Relaxed structures from a DFT study of randomly placed Zn atoms on Al sites in CuAl2 (I4/mcm); 24.8 per 100 lattice sites, or 37% of the Al sites

They can include metastable forms, forms that only their symmetry keeps from distorting, and reference structures, such as a clean host or a free molecule. Many lattices were held, and may come from another functional. Learned potentials proposed many of the starting structures, and made any amorphous part.

A periodic cell (88 Al, 70 Cu and 52 Zn atoms), relaxed in PBEsol with the lattice free:
210
Lattice="-12.091 -5.9478 4.5195 -6.0867 11.847 -4.6873 -3.1914 -9.0214 -11.8573" pbc="T T T"
Cu -9.173 2.859 -15.363
Al -8.329 -1.142 -14.198
Zn -10.201 0.787 -14.237
Cu -9.292 -3.164 -13.066
Cu -12.253 -0.151 -13.071
Cu -9.184 2.844 -13.018
Zn -17.349 -4.117 -11.959
Al -19.205 -2.182 -12.02
Al -13.247 -2.196 -11.968
Al -16.236 -1.08 -11.989
Al -4.076 -6.996 -11.869
Al -14.418 -5.211 -11.944
Zn -8.237 -5.213 -11.884
Zn -11.34 -4.066 -11.886
Zn -7.19 -2.244 -11.854
Al -10.21 -1.152 -11.856
Al -14.304 0.808 -11.927
Al -11.266 1.882 -11.888
Al -5.242 -4.046 -11.801
Al -8.283 0.757 -11.818
Cu -9.25 -8.964 -10.751
Cu -18.4 -6.154 -10.836
Cu -12.327 -6.107 -10.772
Cu -15.284 -3.113 -10.773
Cu -6.123 -6.117 -10.692
Cu -9.232 -3.201 -10.713
Cu -12.252 -0.159 -10.725
Cu -6.194 -0.112 -10.651
Cu -9.208 2.841 -10.676
Zn -13.264 -9.887 -9.686
Al -19.226 -4.063 -9.664
Al -10.167 -11.007 -9.61
Zn -7.169 -9.952 -9.587
Al -17.448 -8.178 -9.644
Zn -14.382 -7.014 -9.634
Zn -16.3 -5.172 -9.635
Al -10.209 -5.223 -9.59
Al -13.222 -4.051 -9.632
Al -7.14 -4.075 -9.557
Al -17.308 -2.159 -9.567
Al -14.316 -1.07 -9.572
Zn -8.247 -1.124 -9.55
Al -16.22 0.853 -9.556
Al -13.166 1.921 -9.577
Zn -11.291 -8.077 -9.544
Al -5.206 -8.148 -9.508
Zn -8.211 -6.955 -9.532
Zn -4.07 -5.074 -9.481
Zn -11.264 -2.256 -9.513
Al -10.137 0.752 -9.527
Al -7.126 1.988 -9.498
Al -11.246 3.827 -9.504
Zn -8.223 4.927 -9.461
Al -5.21 -2.107 -9.429
Cu -15.337 -9.045 -8.469
Cu -18.358 -6.119 -8.482
Cu -12.201 -11.911 -8.441
Cu -9.188 -8.989 -8.396
Cu -12.286 -6.032 -8.417
Cu -9.157 -3.18 -8.363
Cu -15.228 -3.111 -8.423
Cu -18.307 -0.057 -8.436
Cu -12.234 -0.136 -8.38
Cu -15.172 2.857 -8.383
Cu -6.103 -6.04 -8.341
Cu -6.2 -0.023 -8.307
Cu -9.228 2.854 -8.33
Cu -6.172 5.947 -8.262
Al -14.263 -11.016 -7.293
Al -13.228 -8.064 -7.305
Al -16.255 -6.965 -7.336
Zn -17.325 -4.018 -7.311
Al -19.217 -2.118 -7.262
Al -10.153 -1.103 -7.252
Zn -16.234 -1.024 -7.281
Al -11.236 -9.872 -7.22
Al -7.107 -8.04 -7.208
Zn -10.168 -6.939 -7.241
Al -4.038 -6.942 -7.183
Al -14.29 -5.11 -7.197
Zn -11.219 -4.047 -7.198
Al -5.156 -3.926 -7.156
Al -13.145 -2.217 -7.23
Al -7.141 -2.086 -7.192
Al -14.283 0.806 -7.194
Al -11.262 1.934 -7.183
Zn -17.284 2.024 -7.242
Al -13.145 3.87 -7.205
Zn -7.154 3.861 -7.166
Zn -8.188 -5.173 -7.127
Al -2.138 -5.001 -7.081
Zn -4.102 -0.923 -7.123
Al -8.266 0.859 -7.115
Al -5.213 2.028 -7.055
Al -10.147 4.939 -7.134
Al -8.222 6.846 -7.093
Cu -12.182 -11.965 -6.096
Cu -15.244 -8.96 -6.111
Cu -9.131 -8.995 -6.052
Cu -12.228 -6.052 -6.059
Cu -15.256 -3.032 -6.077
Cu -18.265 -0.024 -6.089
Cu -6.046 -5.98 -5.993
Cu -9.15 -3.05 -6.006
Cu -12.194 -0.132 -6.034
Cu -6.205 -0.021 -5.959
Cu -15.155 2.899 -6.033
Cu -9.213 2.911 -5.978
Cu -12.213 5.912 -5.978
Cu -3.102 -2.965 -5.928
Cu -6.213 5.882 -5.914
Cu -9.152 8.898 -5.912
Al -14.259 -12.877 -4.96
Al -13.125 -9.844 -4.946
Zn -11.169 -8.053 -4.867
Al -14.254 -6.897 -4.864
Zn -8.141 -6.931 -4.861
Al -16.239 -5.059 -4.949
Al -10.088 -5.143 -4.899
Zn -13.186 -3.996 -4.882
Al -7.024 -3.893 -4.86
Al -17.297 -2.051 -4.896
Al -14.292 -1.014 -4.88
Al -16.208 0.9 -4.888
Al -13.107 1.968 -4.856
Al -19.173 2.064 -4.924
Al -4 -5.014 -4.769
Al -11.236 -2.172 -4.833
Zn -5.114 -1.974 -4.756
Al -8.218 -0.961 -4.797
Zn -4.089 0.839 -4.769
Al -10.164 0.898 -4.793
Zn -7.072 2.098 -4.836
Zn -17.217 3.84 -4.84
Zn -11.255 3.862 -4.786
Al -14.23 4.948 -4.799
Al -8.249 4.964 -4.792
Zn -10.157 6.867 -4.756
Zn -5.097 3.873 -4.697
Al -7.101 7.942 -4.748
Cu -15.193 -8.947 -3.759
Cu -12.129 -6.003 -3.711
Cu -15.258 -3.041 -3.722
Cu -9.123 -3.028 -3.656
Cu -12.213 -0.092 -3.679
Cu -15.156 2.881 -3.681
Cu -6.08 -5.918 -3.644
Cu -3.069 -2.974 -3.577
Cu -6.182 0.041 -3.606
Cu -9.155 2.932 -3.625
Cu -12.203 5.909 -3.618
Cu -6.177 5.884 -3.564
Cu -9.11 8.87 -3.56
Cu -2.998 2.849 -3.54
Zn -13.121 -7.998 -2.536
Al -10.1 -6.973 -2.543
Zn -14.213 -5.125 -2.543
Al -8.179 -5.05 -2.463
Al -11.167 -3.966 -2.511
Al -13.158 -2.15 -2.548
Zn -16.231 -0.996 -2.524
Al -10.129 -0.958 -2.469
Zn -4.078 -0.922 -2.45
Al -14.271 0.852 -2.478
Zn -17.267 1.99 -2.52
Zn -11.247 1.987 -2.469
Al -16.112 4.94 -2.537
Al -10.146 4.957 -2.499
Al -5.127 -3.868 -2.413
Al -7.064 -2.008 -2.442
Zn -0.98 -2.041 -2.374
Al -8.185 0.946 -2.423
Al -5.089 2.03 -2.4
Zn -13.117 3.846 -2.449
Al -7.093 3.842 -2.414
Zn -4.063 4.906 -2.389
Zn -14.205 6.845 -2.412
Al -8.169 6.824 -2.37
Zn -11.175 7.951 -2.412
Al -2.063 0.803 -2.317
Cu -15.17 -3.077 -1.374
Cu -12.085 -5.977 -1.349
Cu -9.101 -2.968 -1.293
Cu -12.226 -0.103 -1.326
Cu -15.207 2.914 -1.332
Cu -9.179 2.964 -1.27
Cu -12.119 5.879 -1.267
Cu -6.093 0.024 -1.242
Cu -2.975 2.894 -1.189
Zn -14.181 -6.867 -0.19
Al -13.08 -3.968 -0.224
Al -14.272 -1.003 -0.169
Zn -16.206 0.837 -0.231
Zn -13.156 1.985 -0.173
Al -17.217 3.842 -0.152
Al -10.061 -4.978 -0.105
Al -7.027 -3.886 -0.093
Zn -11.157 -2.057 -0.076
Al -8.168 -0.841 -0.073
Zn -10.186 0.906 -0.143
Zn -7.07 2.081 -0.105
Al -5.075 -2 -0.041
Zn -1.999 -0.952 0.003
Al -3.96 0.872 -0.028
Cu -12.094 -5.943 1.005
Cu -12.234 -0.043 1.031
Cu -9.034 -2.916 1.064
Zn -11.056 -3.894 2.226
Al -13.037 -2.114 2.172
Cu -12.024 -5.955 3.353

A periodic cell (88 Al, 70 Cu and 52 Zn atoms), relaxed in PBEsol with the lattice free:
210
Lattice="-3.0113 -2.8823 -11.6779 -2.991 -14.922 2.4539 -15.2398 3.0222 2.3451" pbc="T T T"
Cu -6.036 -5.894 -10.488
Cu -2.972 -2.939 -10.511
Cu -9.089 -2.843 -10.486
Al -5.065 -7.958 -9.355
Zn -5.08 -1.98 -9.387
Zn -8.128 -12.746 -9.253
Al -10.02 -10.9 -9.256
Al -7.036 -9.821 -9.275
Al -11.146 -7.85 -9.265
Al -8.099 -6.78 -9.276
Al -3.963 -4.98 -9.341
Al -10.025 -4.882 -9.294
Al -13.117 -3.759 -9.308
Zn -7.008 -3.821 -9.313
Zn -11.187 -1.887 -9.318
Al -14.26 -0.825 -9.296
Zn -7.007 -15.768 -9.207
Cu -15.24 -2.904 -8.153
Cu -2.978 -2.94 -8.17
Cu -9.115 -14.819 -8.065
Cu -6.03 -11.85 -8.109
Cu -12.119 -11.796 -8.076
Cu -9.111 -8.855 -8.113
Cu -15.093 -8.812 -8.101
Cu -18.221 -5.884 -8.132
Cu -5.994 -5.905 -8.147
Cu -12.108 -5.801 -8.13
Cu -9.1 -2.846 -8.15
Al -7.022 -13.904 -6.97
Zn -8.145 -10.942 -6.959
Al -19.186 -7.938 -6.956
Zn -7.049 -7.923 -6.967
Al -3.972 -6.874 -6.952
Zn -14.237 -4.967 -6.987
Zn -8.106 -4.948 -7.013
Al -17.282 -3.865 -6.971
Al -5.067 -3.855 -6.987
Al -11.197 -3.705 -6.966
Al -7.018 -1.986 -7.017
Zn -13.171 -1.925 -6.958
Al -16.141 -0.853 -6.976
Zn -10.105 -0.789 -6.988
Al -11.173 -15.704 -6.869
Zn -13.11 -13.896 -6.892
Al -19.177 -13.848 -6.937
Zn -10.062 -12.771 -6.872
Al -16.165 -12.745 -6.915
Al -20.307 -10.897 -6.909
Al -14.183 -10.863 -6.893
Al -11.184 -9.753 -6.911
Al -5.13 -9.805 -6.949
Zn -17.229 -9.725 -6.935
Al -13.096 -7.835 -6.901
Zn -16.155 -6.811 -6.939
Zn -10.045 -6.786 -6.912
Cu -6.06 -11.874 -5.765
Cu -9.106 -8.891 -5.771
Cu -15.161 -8.83 -5.757
Cu -18.267 -5.892 -5.781
Cu -6.023 -5.894 -5.798
Cu -12.117 -5.791 -5.791
Cu -15.241 -2.949 -5.803
Cu -9.079 -2.889 -5.816
Cu -2.981 -2.948 -5.826
Cu -12.169 0.162 -5.824
Cu -9.042 -14.86 -5.731
Cu -15.208 -14.787 -5.709
Cu -18.224 -11.833 -5.738
Cu -12.139 -11.812 -5.738
Al -13.109 -3.788 -4.656
Al -7.03 -3.846 -4.654
Zn -11.177 -1.927 -4.687
Zn -14.222 -0.858 -4.656
Al -16.125 1.012 -4.657
Al -6.981 -15.817 -4.586
Zn -11.151 -13.916 -4.595
Al -5.049 -13.901 -4.584
Al -20.288 -12.759 -4.562
Al -14.198 -12.753 -4.58
Al -8.129 -12.802 -4.586
Al -3.95 -11.018 -4.6
Al -16.169 -10.867 -4.57
Al -10.083 -10.915 -4.568
Zn -19.199 -9.776 -4.572
Al -7.042 -9.826 -4.631
Al -17.265 -7.956 -4.609
Al -5.089 -7.957 -4.597
Zn -11.19 -7.925 -4.632
Zn -14.21 -6.775 -4.606
Al -8.133 -6.827 -4.65
Al -16.179 -5.011 -4.59
Al -3.94 -5.031 -4.623
Al -10.068 -4.929 -4.614
Al -17.26 -1.992 -4.635
Al -5.066 -1.983 -4.637
Al -8.145 -0.858 -4.643
Al -17.221 -13.851 -4.51
Zn -13.093 -9.772 -4.539
Cu -12.14 -5.859 -3.453
Cu -6.065 -5.892 -3.455
Cu -3.001 -2.976 -3.484
Cu -15.19 -2.942 -3.466
Cu -9.098 -2.907 -3.473
Cu -12.158 0.092 -3.489
Cu -9.048 -14.877 -3.388
Cu -12.125 -11.889 -3.401
Cu -6.061 -11.867 -3.419
Cu -18.232 -11.827 -3.391
Cu -9.07 -8.87 -3.433
Cu -3.061 -8.949 -3.441
Cu -15.193 -8.844 -3.421
Cu -18.291 -5.927 -3.439
Zn -14.232 1.034 -2.371
Al -10.074 -12.823 -2.255
Zn -14.185 -10.926 -2.254
Al -8.127 -10.929 -2.257
Zn -11.174 -9.797 -2.254
Al -13.085 -7.99 -2.312
Al -7.018 -7.933 -2.264
Al -10.116 -6.864 -2.275
Zn -2.058 -5.106 -2.322
Al -14.242 -5.022 -2.283
Al -8.168 -4.954 -2.302
Zn -17.285 -3.872 -2.283
Zn -11.192 -3.822 -2.263
Al -5.107 -3.826 -2.298
Al -0.949 -2.061 -2.327
Al -13.105 -2.005 -2.34
Zn -7.023 -1.966 -2.302
Al -16.125 -0.881 -2.273
Al -10.129 -0.898 -2.306
Zn -4.014 -0.914 -2.282
Al -5.061 -15.811 -2.206
Al -13.103 -13.901 -2.192
Al -7 -13.932 -2.228
Zn -3.957 -12.818 -2.21
Zn -16.14 -12.715 -2.17
Zn -17.222 -9.803 -2.195
Al -5.088 -9.84 -2.238
Zn -16.22 -6.863 -2.222
Zn -3.99 -6.896 -2.239
Cu -12.202 0.043 -1.156
Cu -12.113 -11.882 -1.057
Cu -6.064 -11.885 -1.067
Cu -3 -9.01 -1.105
Cu -15.122 -8.888 -1.084
Cu -9.048 -8.883 -1.086
Cu -12.179 -5.956 -1.115
Cu -6.098 -5.871 -1.114
Cu -15.171 -2.958 -1.133
Cu -3.012 -3.003 -1.149
Cu -9.077 -2.906 -1.13
Cu -6.096 0.092 -1.149
Cu -9.07 -14.839 -1.043
Cu -18.272 -11.841 -1.048
Zn -17.255 -8.032 0.048
Zn -5.054 -7.966 0.038
Zn -2.049 -6.929 0.031
Al -3.966 -5.057 0.022
Al -16.222 -4.992 0.032
Zn -10.117 -4.946 0.009
Zn -0.966 -3.992 -0.001
Zn -11.206 -2.048 0.018
Zn -5.067 -1.978 0.018
Al -14.251 -0.93 0.031
Al -2.076 -0.949 0.022
Al -8.149 -0.844 0.024
Al -10.154 1.012 -0.022
Al -5.073 -13.963 0.117
Al -11.152 -13.912 0.141
Al -8.135 -12.809 0.12
Zn -14.252 -12.727 0.117
Al -3.963 -11.043 0.114
Zn -16.18 -10.913 0.114
Al -10.089 -10.92 0.076
Zn -13.109 -9.85 0.115
Al -6.971 -9.823 0.118
Zn -11.177 -8.016 0.055
Al -14.218 -6.844 0.075
Al -8.181 -6.802 0.089
Zn -13.093 -3.903 0.057
Al -6.996 -3.806 0.057
Cu -3.003 -8.988 1.232
Cu -12.125 -5.975 1.231
Cu -6.074 -5.917 1.223
Cu -15.196 -2.993 1.204
Cu -9.077 -2.907 1.207
Cu -12.198 0.028 1.182
Cu -18.258 -11.892 1.294
Cu -12.118 -11.879 1.288
Cu -6.076 -11.924 1.277
Cu -15.168 -8.862 1.256
Cu -9.077 -8.926 1.258
Al -11.139 -3.902 2.346
Al -14.289 0.917 2.33
Al -16.154 -12.805 2.431
Zn -14.25 -10.944 2.395
Zn -17.26 -9.836 2.419
Al -13.115 -7.972 2.45
Al -16.16 -6.853 2.384
Al -10.064 -6.877 2.398
Zn -14.187 -5.026 2.391
Al -13.125 -2.099 2.357
Al -7.003 -13.996 2.463
Zn -10.099 -12.824 2.527
Al -8.159 -10.987 2.464
Al -11.173 -9.87 2.477
Cu -18.24 -11.917 3.629
Cu -12.217 -11.904 3.63
Cu -15.206 -8.887 3.598

A periodic cell (88 Al, 70 Cu and 52 Zn atoms), relaxed in PBEsol with the lattice free:
210
Lattice="11.9564 -6.0179 0.0209 -2.9978 -9.086 11.7244 -3.0471 -9.1028 -11.7498" pbc="T T T"
Cu -3.015 -9.089 -10.581
Zn 6.884 -14.129 -9.387
Zn 3.904 -13.06 -9.38
Al 2.022 -11.185 -9.393
Zn -0.949 -10.036 -9.397
Cu 2.955 -15.142 -8.218
Cu -0.045 -12.141 -8.228
Cu 5.955 -12.048 -8.209
Cu -3.017 -9.068 -8.234
Cu 2.943 -9.13 -8.21
Al 6.871 -16.078 -7.081
Al -0.997 -14.195 -7.059
Al 7.996 -13.011 -7.058
Al -2.098 -11.148 -7.089
Al -0.957 -8.132 -7.061
Al 4.97 -14.124 -7.042
Zn 2.01 -13.082 -7.022
Al 3.87 -11.173 -7.04
Al 0.918 -10.086 -7.028
Al 6.867 -9.965 -7.027
Cu 5.959 -18.131 -5.877
Cu 2.941 -15.171 -5.876
Cu 8.917 -15.101 -5.868
Cu -0.086 -12.118 -5.881
Cu 5.941 -12.057 -5.864
Cu 2.963 -9.103 -5.863
Cu -0.059 -6.074 -5.877
Zn 6.852 -20.204 -4.68
Al 2.027 -17.251 -4.711
Al 7.969 -17.187 -4.693
Zn -0.953 -16.086 -4.718
Al 4.983 -16.09 -4.729
Zn 0.914 -14.158 -4.706
Al 6.868 -14.125 -4.702
Al -2.112 -13.107 -4.706
Zn 3.837 -13.062 -4.701
Zn 2.012 -11.187 -4.688
Al 7.98 -11.093 -4.671
Al -0.978 -10.057 -4.712
Al 5.02 -10.002 -4.661
Al 0.922 -8.113 -4.718
Zn 6.9 -8.095 -4.672
Al -2.095 -7.014 -4.7
Al 3.897 -7.001 -4.717
Al -0.922 -3.961 -4.736
Cu 5.91 -18.111 -3.52
Cu -3.035 -15.177 -3.541
Cu 2.938 -15.185 -3.53
Cu 8.921 -15.115 -3.511
Cu -0.084 -12.117 -3.531
Cu 5.926 -12.088 -3.515
Cu 8.984 -9.071 -3.511
Cu 2.967 -9.047 -3.519
Cu -0.044 -6.068 -3.527
Al -2.139 -17.256 -2.399
Al -5.118 -16.101 -2.373
Al 0.878 -16.101 -2.361
Al 4.943 -14.13 -2.372
Zn -3.999 -13.116 -2.357
Zn 1.999 -13.075 -2.385
Al -2.13 -11.205 -2.353
Zn 3.82 -11.179 -2.354
Al 0.947 -10.097 -2.356
Al -0.955 -8.15 -2.353
Al 11.037 -8.057 -2.379
Al 8.06 -6.98 -2.37
Al 0.954 -4.002 -2.373
Al 4.958 -20.172 -2.343
Zn 2.004 -19.128 -2.349
Al 3.855 -17.219 -2.337
Al 6.855 -16.062 -2.34
Al -1.016 -14.174 -2.339
Al 7.953 -13.055 -2.309
Al 9.869 -11.133 -2.323
Zn 6.891 -10.014 -2.331
Al 5.024 -8.111 -2.314
Al 2.035 -7.001 -2.342
Al 3.945 -5.1 -2.305
Cu 2.916 -21.194 -1.182
Cu -0.078 -18.164 -1.185
Cu 5.92 -18.094 -1.172
Cu -3.043 -15.208 -1.195
Cu 2.943 -15.142 -1.175
Cu -0.059 -12.117 -1.181
Cu 5.894 -12.104 -1.167
Cu -3.021 -9.111 -1.183
Cu 2.946 -9.065 -1.17
Cu 8.984 -9.039 -1.164
Cu -0.019 -6.063 -1.173
Cu 6.03 -6.053 -1.16
Cu 2.989 -3.04 -1.166
Zn 4.986 -22.128 -0.02
Al 0.883 -20.243 -0.01
Zn 6.842 -20.201 -0.041
Al -2.109 -19.157 -0.009
Zn 3.874 -19.105 -0.01
Al -3.99 -17.236 -0.017
Al 2.009 -17.221 -0.003
Al 7.987 -17.185 0.03
Al -0.999 -16.106 0.011
Al 5.008 -16.041 0.03
Al 0.905 -14.146 -0.008
Zn 6.87 -14.15 0.044
Zn -2.139 -13.1 -0.026
Al 3.856 -13.048 0.029
Zn 2.003 -11.149 0.02
Al 7.955 -11.124 -0.017
Al -0.957 -10.069 -0.007
Al 4.958 -10.041 -0.001
Al 0.916 -8.132 0.01
Al 6.899 -8.122 0.013
Al -2.089 -7.037 0.005
Zn 3.949 -7 0.025
Al 9.945 -6.997 0.041
Al 2.062 -5.112 0.015
Al 8.066 -5.053 0.046
Al -0.938 -3.983 0
Zn 5.067 -3.992 0.01
Al 0.956 -2.049 0.006
Cu 2.934 -21.16 1.163
Cu -0.05 -18.178 1.165
Cu 5.937 -18.12 1.17
Cu -3.07 -15.166 1.152
Cu 2.917 -15.141 1.174
Cu -0.08 -12.127 1.171
Cu 5.916 -12.051 1.181
Cu -2.98 -9.115 1.167
Cu 2.944 -9.055 1.179
Cu 8.937 -9.087 1.185
Cu -0.027 -6.057 1.177
Cu 6.029 -6.048 1.187
Cu 2.999 -3.032 1.18
Al 4.967 -20.157 2.313
Zn 2.041 -19.076 2.333
Zn 3.885 -17.169 2.347
Al -5.115 -16.089 2.314
Al -1.04 -14.167 2.336
Zn 5.005 -14.147 2.337
Al -4.007 -13.099 2.32
Zn 7.951 -13.093 2.348
Zn 2.004 -13.047 2.336
Zn 5.022 -8.101 2.34
Al 2.046 -7.001 2.346
Al 0.922 -3.972 2.348
Zn -2.099 -17.211 2.355
Al 0.885 -16.123 2.372
Zn 6.884 -16.038 2.359
Al -2.101 -11.173 2.372
Al 9.831 -11.187 2.374
Zn 3.826 -11.137 2.361
Zn 0.928 -10.098 2.361
Al 6.884 -10.024 2.386
Al -0.948 -8.159 2.368
Zn 11.021 -8.067 2.362
Al 8.057 -6.988 2.38
Al 3.978 -5.087 2.353
Cu 5.916 -18.119 3.519
Cu -3.067 -15.143 3.502
Cu 2.947 -15.11 3.517
Cu -0.063 -12.156 3.519
Cu 5.926 -12.075 3.522
Cu -2.996 -9.094 3.513
Cu 8.977 -9.081 3.527
Cu 2.965 -9.035 3.526
Cu -0.015 -6.065 3.521
Zn 2.016 -11.137 4.648
Zn 6.869 -20.17 4.692
Zn 1.994 -17.183 4.686
Zn 7.973 -17.136 4.698
Zn -0.998 -16.123 4.662
Al 5.025 -16.045 4.701
Al 0.873 -14.197 4.676
Zn 6.893 -14.148 4.678
Zn -2.121 -13.061 4.72
Al 3.904 -13.055 4.692
Zn 8.01 -11.139 4.723
Zn -0.975 -10.085 4.698
Al 5.027 -10.029 4.672
Al 0.908 -8.151 4.717
Zn 6.919 -8.136 4.698
Zn -2.095 -7.011 4.681
Al 3.954 -7.006 4.685
Al -0.942 -4.003 4.694
Cu 5.929 -18.136 5.867
Cu 2.949 -15.108 5.861
Cu 8.941 -15.078 5.874
Cu 0.001 -12.13 5.861
Cu 5.943 -12.098 5.868
Cu 3.007 -9.076 5.868
Cu 0.011 -6.053 5.864
Zn 6.915 -16.069 7.034
Zn -0.983 -14.181 7.008
Zn 5.054 -14.191 7.033
Al 2.042 -13.064 7.029
Al 8.026 -13.013 7.032
Zn -2.054 -11.135 7.025
Al 0.93 -10.067 7.01
Zn 6.956 -10.046 7.012
Al -0.963 -8.11 6.998
Al 3.957 -11.127 7.067
Cu 2.953 -15.131 8.213
Cu 0.024 -12.136 8.207
Cu 5.998 -12.094 8.218
Cu 2.984 -9.075 8.213
Cu -2.991 -9.042 8.192
Zn 6.913 -14.156 9.406
Al 3.967 -13.086 9.368
Al 2.047 -11.148 9.389
Zn -0.953 -10.074 9.352
Cu -2.979 -9.096 10.542
